Computed values

When CuP3Si2 (Cmc2_1, #36) is calculated with r²SCAN+rVV10, the net moment is 0.00 μB/atom.
We ran DFT (r2SCAN) on HgSO4 (mercuric sulfate) (Pmn2_1, #31) and found that its net moment is 0.00 μB/atom.
When IrSc6Te2 (P-62m, #189) is calculated with DFT (PBEsol), the net moment is 0.00 μB/atom.
When AgF (F-43m) is calculated with DFT (r2SCAN), the net moment is 0.00 μB/atom.